* Pt2NbS2Se4 [P3m1, No. 156]: LDA (remark: doubtful: it relaxed to a cell whose proportions differ from the given one's by over 8%) density of states within about 0.2 eV of the Fermi energy 0.392 states/eV per atom
* PtIr2Si4 [R-3m], at 3 GPa: LDA density of states within about 0.2 eV of the Fermi energy 0.330 states/eV per atom
* SnTi4PN2 [P-6m2, No. 187]: GGA-PBEsol density of states within about 0.2 eV of the Fermi energy 0.522 states/eV per atom
* ordered LaP0.5Sb0.5 [P4/mmm, No. 123]: GGA-PBEsol density of states within about 0.2 eV of the Fermi energy 0.116 states/eV per atom
* Mo2WNb2 [I4/mmm, No. 139]: GGA-PBEsol density of states within about 0.2 eV of the Fermi energy 0.526 states/eV per atom, Hill shear modulus 99.77 GPa, Young's modulus (Voigt–Reuss–Hill average) 263.9 GPa, single-crystal elastic constant C11 429.3 GPa, single-crystal elastic constant C12 160.6 GPa, single-crystal elastic constant C13 157.9 GPa
* Ag3RuSc4 [P4/mmm, No. 123]: MS0 density of states within about 0.2 eV of the Fermi energy 0.629 states/eV per atom
* Ag2CuSbTe4 [I-42m], +2% uniaxial strain along [100]: GGA-PBEsol density of states within about 0.2 eV of the Fermi energy 0.444 states/eV per atom, total energy per atom referenced to zero strain 0.882 meV per atom, applied uniaxial stress (σ > 0 for tension) 0.478 GPa
* tungsten [Pm-3n, No. 223], under biaxial strain of +1.5% in the (001) plane: GGA-PBEsol density of states within about 0.2 eV of the Fermi energy 0.319 states/eV per atom, total energy per atom referenced to zero strain 15.45 meV per atom, mean in-plane normal stress in the tension-positive convention 10.02 GPa
* Au8WTa [Cmmm, No. 65]: r²SCAN density of states within about 0.2 eV of the Fermi energy 0.405 states/eV per atom
* zirconium monoxide [P4/nmm, No. 129]: r2SCAN-L density of states within about 0.2 eV of the Fermi energy 0.263 states/eV per atom, Fermi velocity averaged over the Fermi surface 4.368 10⁵ m/s
* Pt2TaSSe5 [P3m1, No. 156], under biaxial strain of +0.8% in the (0001) plane: TM density of states within about 0.2 eV of the Fermi energy 0.271 states/eV per atom
* MnCo2Al [Fm-3m], -0.8% biaxial strain in the (001) plane: HSE density of states within about 0.2 eV of the Fermi energy 0.465 states/eV per atom, spin polarization around the Fermi energy -43.80 %, highest spin magnetic moment among all atomic sites 3.919 μ_B